Computed values

LAK run on GeSiCSn (Pmm2), at 1.5 GPa finished: DOS near E_F (about ±0.2 eV) = 0.228 states/eV per atom, Fermi-surface average of v_F = 9.010 10⁵ m/s
GGA-PBEsol run on Pb2BiNbO6 (P4/mmm), on the lattice of Ba2BiNbO6 finished: DOS near E_F (about ±0.2 eV) = 0.189 states/eV per atom
DFT-LDA run on CsCl-type CoAl, at 10 GPa finished: DOS near E_F (about ±0.2 eV) = 0.369 states/eV per atom, Fermi-surface average of v_F = 3.544 10⁵ m/s
GGA-PBE run on BaPt5 (P6/mmm) finished: DOS near E_F (about ±0.2 eV) = 0.658 states/eV per atom
GGA-PBE run on NbW2Si6 (Fmmm) finished: DOS near E_F (about ±0.2 eV) = 0.271 states/eV per atom
r²SCAN run on Ag3Sb (Pmm2) finished: DOS near E_F (about ±0.2 eV) = 0.272 states/eV per atom, Fermi-surface average of v_F = 8.905 10⁵ m/s
GGA-PBE run on AuAg3 (Cmmm) finished: DOS near E_F (about ±0.2 eV) = 0.274 states/eV per atom, Fermi-surface average of v_F = 12.13 10⁵ m/s
PBE+rVV10L run on AlCu (P4/mmm) finished: DOS near E_F (about ±0.2 eV) = 0.338 states/eV per atom, Fermi-surface average of v_F = 9.553 10⁵ m/s